First-principles data

Calculations on a Zn atom (bonded to 4 O; 3.14 Å from the defect) at an O vacancy holding one H (charge -1; as H on metal; the missing O was bonded to 2 In and 2 Zn; nearest metals In at 1.7 Å, Zn at 1.8 Å, In at 2.1 Å, Zn at 2.3 Å and Ga at 3.4 Å) in amorphous InGaZnO4 of low density (5.24 g/cm³) with LAK on r2SCAN geometries (remark: such values missed their lab check; a learned potential made the glass; it may ionize in a larger cell; metals trap two of the electrons, and in HSE06 such forms are almost never as stable as charge +1) yield a quadrupole coupling C_Q of ⁶⁷Zn of -24.0 MHz.